At the LAK + Boltzmann transport level, bcc W(110) roughened by a half-monolayer strip of its own atoms between two straight steps (steps about 12.9 Å apart, 71 Å² surface cell) (remark: the same calculation in r2SCAN missed its lab check) shows a drift-momentum loss fraction 1 − p on electron scattering (specular = 0) of 0.487, a resistivity size-effect coefficient per surface, Δρ × t, thick-film limit, average over current directions of 7.94 μΩ cm nm, a thick-film resistivity increase times thickness per surface for current along [1-1-1], parallel to the steps of 5.92 μΩ cm nm and a thick-film resistivity increase times thickness per surface for current along [1-12], perpendicular to the steps of 9.98 μΩ cm nm. At the PBEsol + Boltzmann transport level, bcc Mo(211) roughened by 0.5 monolayer of its own atoms on random lattice sites and then with 4.1 Cl atoms per nm², deposited at random and annealed (mean value from 2 model surfaces, 146 Å² per periodic surface cell) (remark: the same calculation in r2SCAN missed its lab check) shows a drift-momentum loss fraction 1 − p on electron scattering (specular = 0) of 0.809, a resistivity size-effect coefficient per surface, Δρ × t, thick-film limit, average over current directions of 9.02 μΩ cm nm, a (ρ_film − ρ0)·t/2 for a thick film with two identical surfaces, j ∥ [1-1-1] of 7.79 μΩ cm nm and a (ρ_film − ρ0)·t/2 for a thick film with two identical surfaces, j ∥ [01-1] of 10.24 μΩ cm nm. According to LAK + Boltzmann transport, SiO2/NiAl(110) interface with a thin melt-quenched SiO2 layer on CsCl-type NiAl (39 atoms/nm² layer, averaged over 2 samples, 93 Å² surface cell) (remark: the same calculation in r2SCAN missed its lab check on pure metals; a learned potential made the layer) has a drift-momentum loss fraction 1 − p on electron scattering (specular = 0) of 0.615, a resistivity size-effect coefficient per surface, Δρ × t, thick-film limit, average over current directions of 8.56 μΩ cm nm, a (ρ_film − ρ0)·t/2 for a thick film with two identical surfaces, j ∥ [001] of 6.51 μΩ cm nm and a (ρ_film − ρ0)·t/2 for a thick film with two identical surfaces, j ∥ [1-10] of 10.61 μΩ cm nm. According to r²SCAN + Boltzmann transport, S adatom on fcc Ir(100), one per surface cell (A = 118 Å² per surface cell) (remark: this method missed its lab check) has a drift-momentum loss fraction 1 − p on electron scattering (specular = 0) of 0.450, a Δρ·d per surface, thick-film limit of 3.34 μΩ cm nm, a non-specular (diffuse) scattering cross section per defect of 21.7 Å² and an excess ρ·t over the clean surface for a normalized defect density of 1 nm⁻² of 1.61 μΩ cm nm. According to LAK + Boltzmann transport, fcc Cu(110) with a flat, clean surface (primitive surface cell) (remark: the same calculation in r2SCAN missed its lab check) has a drift-momentum loss fraction 1 − p on electron scattering (specular = 0) of 0.110, a resistivity size-effect coefficient per surface, Δρ × t, thick-film limit, average over current directions of 1.45 μΩ cm nm, a (ρ_film − ρ0)·t/2 for a thick film with two identical surfaces, j ∥ [1-10] of 0.42 μΩ cm nm, a (ρ_film − ρ0)·t/2 for a thick film with two identical surfaces, j ∥ [001] of 2.48 μΩ cm nm, a diffuse scattering fraction 1 - p before relaxation (0 for specular scattering) of 0.113 and a slope of film resistivity versus inverse thickness per surface, thick-film limit, if surface scattering were fully diffuse of 13.18 μΩ cm nm. At the r²SCAN + Boltzmann transport level, hcp Ru(0001) under a graphene monolayer (A = 101 Å² per surface cell) (remark: this method missed its lab check) shows a drift-momentum loss fraction 1 − p on electron scattering (specular = 0) of 0.329 and a Δρ·d per surface, thick-film limit of 2.35 μΩ cm nm. According to PBEsol + Boltzmann transport, ideal flat Si-terminated NiSi(100) surface in the MnP-type phase, free of adsorbates (termination with the outermost layer 0.87 Å above the (Ni) layer beneath it, primitive surface unit cell) (remark: the same calculation in r2SCAN missed its lab check on pure metals) has a drift-momentum loss fraction 1 − p on electron scattering (specular = 0) of 0.349, a resistivity size-effect coefficient per surface, Δρ × t, thick-film limit, average over current directions of 8.12 μΩ cm nm, a (ρ_film − ρ0)·t/2 for a thick film with two identical surfaces, j ∥ [010] of 10.38 μΩ cm nm, a (ρ_film − ρ0)·t/2 for a thick film with two identical surfaces, j ∥ [001] of 5.89 μΩ cm nm, a diffuse scattering fraction 1 - p before relaxation (0 for specular scattering) of 0.357 and a slope of film resistivity versus inverse thickness per surface, thick-film limit, if surface scattering were fully diffuse of 23.31 μΩ cm nm. At the r²SCAN + Boltzmann transport level, L10 TiAl(111) with a flat, clean surface (A = 111 Å² per surface cell) (remark: this method missed its lab check on pure metals) shows a drift-momentum loss fraction 1 − p on electron scattering (specular = 0) of 0.826, a resistivity size-effect coefficient per surface, Δρ × t, thick-film limit, average over current directions of 15.07 μΩ cm nm, a (ρ_film − ρ0)·t/2 for a thick film with two identical surfaces, j ∥ [1-10] of 12.38 μΩ cm nm, a (ρ_film − ρ0)·t/2 for a thick film with two identical surfaces, j ∥ [11-2] of 17.75 μΩ cm nm, a diffuse scattering fraction 1 - p before relaxation (0 for specular scattering) of 0.796 and a slope of film resistivity versus inverse thickness per surface, thick-film limit, if surface scattering were fully diffuse of 18.24 μΩ cm nm. According to PBEsol + Boltzmann transport, D513 Ni2Al3(11-20) with one adsorbed Cl atom per cell (135 Å² surface cell) (remark: the same calculation in r2SCAN missed its lab check on pure metals) has a drift-momentum loss fraction 1 − p on electron scattering (specular = 0) of 0.362, a resistivity size-effect coefficient per surface, Δρ × t, thick-film limit, average over current directions of 10.05 μΩ cm nm, a (ρ_film − ρ0)·t/2 for a thick film with two identical surfaces, j ∥ [0001] of 10.64 μΩ cm nm, a (ρ_film − ρ0)·t/2 for a thick film with two identical surfaces, j ∥ [1-100] of 9.46 μΩ cm nm, a non-specular (diffuse) scattering cross section per defect of 34.0 Å² and an excess ρ·t over the clean surface for a normalized defect density of 1 nm⁻² of 9.45 μΩ cm nm. According to LAK + Boltzmann transport, ideal flat Zr-terminated Zr2Si(101) surface in the CuAl2-type phase, free of adsorbates (termination with the outermost layer 0.38 Å above the (Si) layer beneath it, primitive surface unit cell) (remark: the same calculation in r2SCAN missed its lab check on pure metals) has a drift-momentum loss fraction 1 − p on electron scattering (specular = 0) of 0.669, a resistivity size-effect coefficient per surface, Δρ × t, thick-film limit, average over current directions of 38.35 μΩ cm nm, a (ρ_film − ρ0)·t/2 for a thick film with two identical surfaces, j ∥ [010] of 28.83 μΩ cm nm, a (ρ_film − ρ0)·t/2 for a thick film with two identical surfaces, j ∥ [10-1] of 48.45 μΩ cm nm, a diffuse scattering fraction 1 - p before relaxation (0 for specular scattering) of 0.688 and a slope of film resistivity versus inverse thickness per surface, thick-film limit, if surface scattering were fully diffuse of 57.31 μΩ cm nm. At the r²SCAN + Boltzmann transport level, C40 NbSi2(10-10)-Nb surface, clean and flat (termination with the outermost layer 0.66 Å above the (Si) layer beneath it, primitive surface unit cell) (remark: this method missed its lab check on pure metals) shows a drift-momentum loss fraction 1 − p on electron scattering (specular = 0) of 0.382, a resistivity size-effect coefficient per surface, Δρ × t, thick-film limit, average over current directions of 12.39 μΩ cm nm, a (ρ_film − ρ0)·t/2 for a thick film with two identical surfaces, j ∥ [1-210] of 12.82 μΩ cm nm, a (ρ_film − ρ0)·t/2 for a thick film with two identical surfaces, j ∥ [0001] of 11.94 μΩ cm nm, a diffuse scattering fraction 1 - p before relaxation (0 for specular scattering) of 0.403 and a slope of film resistivity versus inverse thickness per surface, thick-film limit, if surface scattering were fully diffuse of 32.40 μΩ cm nm. According to LAK + Boltzmann transport, a single S adatom per surface supercell on Al-terminated θ-phase CuAl2(110) (cut with its top layer 1.35 Å above the next (Al) layer, termination variant 1, 163 Å² surface cell) (remark: the same calculation in r2SCAN missed its lab check on pure metals) has a drift-momentum loss fraction 1 − p on electron scattering (specular = 0) of 0.510, a resistivity size-effect coefficient per surface, Δρ × t, thick-film limit, average over current directions of 6.86 μΩ cm nm, a (ρ_film − ρ0)·t/2 for a thick film with two identical surfaces, j ∥ [001] of 5.86 μΩ cm nm, a (ρ_film − ρ0)·t/2 for a thick film with two identical surfaces, j ∥ [1-10] of 7.85 μΩ cm nm, a non-specular (diffuse) scattering cross section per defect of 19.5 Å² and an excess ρ·t over the clean surface for a normalized defect density of 1 nm⁻² of 2.61 μΩ cm nm.